Within RPBE on r²SCAN geometries, Rh migration by the interstitial mechanism in TiC (Fm-3m) (remark: not checked against measurements) is found to have an Em (3D) of 1.68 eV, a highest saddle-point energy along the Rh diffusion path relative to bulk Rh of 8.16 eV, an E_int − E_min, with E_int for the true interstitial and E_min for the lowest-energy form, on a host site of 1.60 eV and an interstitial migration energy Em along a path that never takes a substitutional site of 0.49 eV.

Within r²SCAN ΔSCF on r²SCAN+rVV10 geometries, a B atom (bonded to 4 H and B; 2.9 Å above the adsorbate-free surface's top heavy atom) of intact adsorbed B2H6 on bare (0001) β-Si3N4 (coverage 0.67 per nm²) (remark: its lab check passed, but had no case like this; the surface is metastable, as it has a lower form; at best metastable, as a reacted form is lower) is found to have a B 1s binding energy (referenced to the vacuum level of the adsorbate-free surface, calibrated to one measured line) of 196.07 eV.